Simulation summary

| Crystal | Space group | Functional | Remark | Result |
|---|---|---|---|---|
| InAs with 47% GaAs, doped with 10^16.1 cm⁻³ C, grown at 500 °C with anion share 0.6 and 10^−1 bar of hydrogen, annealed at 400 °C | - | VASP (PBEsol with hybrid band edges) | an upper limit | log10 concentration at the solubility limit (at./cm³) 10.00 |
| Ir1 Os1 | Pmma | r2SCAN meta-GGA | - | calculated density 22.52 g/cm3; cohesion energy 7.60 eV per atom; total DOS at the Fermi energy 0.77 per eV per atom |